DFT results

When Y at the Σ5 (210)[001] symmetric tilt grain boundary in bcc Mo (one solute atom per 0.89 nm²) is calculated with PBEsol (remark: the same calculation in r2SCAN missed its lab check), the segregation energy from a substitutional site in bulk Mo (negative if bound) (most stable site) is -1.38 eV.